Computed values

Within r2SCAN ΔSCF on r2SCAN+rVV10 geometries, an S atom (bonded to 4 F, and to Ir of the surface) of intact adsorbed SF4 on adsorbate-free Ir (111) facet (coverage 0.98 per nm²) (remark: not checked against measurements; at best metastable, as a reacted form is lower) is found to have a ΔBE(S 2p3/2) vs. S bonded to 4 F in gas-phase SF4, after adding the work function Φ of the adsorbate-free surface of -3.43 eV, a S 2p3/2 BE shift due to initial-state effects, relative to S with bonds to 4 F in SF4 vapor, with the adsorbate-free surface's WF added of 0.92 eV and a final-state (FS) term of the S 2p3/2 CLS (ref. S bound to 4 F in SF4 gas, adsorbate-free surface WF added) of -4.35 eV.
Within PBEsol ΔSCF on r2SCAN+rVV10 geometries, an S atom (in SH; bonded to H, and to Zn of the surface; accepting 2 H bonds from O, donating an H bond to O) of reacted H2S (split into SH (on Zn) and H (on O)) on amorphous InGaZnO4 with 6.9 OH per nm² (coverage 0.86 per nm²) (remark: not checked against measurements; one small patch, and a learned potential made the glass; the surface is metastable, as it has a lower form; other products may be lower) is found to have a sulfur 2p3/2 core-electron binding energy shift (ΔCEBE) from S bonded to 2 H in gaseous H2S of -3.61 eV.